Simulation summary

| crystal | space group | system | method | result |
|---|---|---|---|---|
| TaW3S4Se4 | Cm | As substituting for Se (site 4 of 4), 1 in 8 | r²SCAN+D3(BJ) | density of states within about 0.4 eV of the Fermi level 0.265 states/eV per atom |
| Sn₂GeS₂Se₄ | C2/m | - | r²SCAN+D3(BJ) | lattice constant a 13.76 Å; lattice constant b 3.697 Å; lattice constant c 8.824 Å |